SrB₂PtO₆ (#148)
functional: SevenNet-0 (machine-learned potential)
formation energy: -2.06 eV/atom

lanthanum gallium nitride La₂GaN₃ (#15)
functional: r²SCAN+D3(BJ)-ATM+SOC
formation energy: -1.31 eV/atom